HSE06 hybrid DFT gives a substitutional barium impurity at the zirconium site in m-zirconium dioxide (charge -1, spin 1/2, about C1 symmetry, nucleus: O with 2 Zr at 2.01 to 2.08 Å, 1 O at 2.05 Å and 1 Ba at 2.46 Å, 2.05 Å from the atom with the most spin) (remark: this charge is never the stable one) a p-orbital spin population in the atom's PAW sphere of 0.389 electrons.

HSE06 hybrid DFT predicts that a pair made of hydrogen in an interstitial position and hydrogen in an interstitial position in θ-aluminum oxide (charge +1, spin 1/2, about C1 symmetry, nucleus: O with 1 H at 1.55 Å and 3 Al at 1.78 to 1.93 Å, 1.55 Å from the atom with the most spin) (remark: this charge is never the stable one) has a p-orbital spin population in the atom's PAW sphere of 0.143 electrons.

HSE06 hybrid DFT gives a pair made of a substitutional sulfur impurity at the oxygen site and a substitutional scandium impurity at the hafnium site in monoclinic hafnia (No. 14) (charge 0, spin 1/2, on the O site with 3 Hf at a mean 2.08 Å, about C1 symmetry, nucleus: O with 3 Hf at 2.08 to 2.15 Å, 2.99 Å from the atom with the most spin) (remark: this charge is never the stable one) a p-orbital spin population in the atom's PAW sphere of 0.020 electrons.